Calculated properties

InN in Pa-3 was studied in r2SCAN meta-GGA, where its bulk modulus equals 131 GPa. In experiments on InN (wurtzite, P63mc), the bulk modulus is 139 GPa (X-ray). Within r2SCAN meta-GGA, CMoTc6 in P3m1, #156 is found to have a bulk modulus of 307 GPa.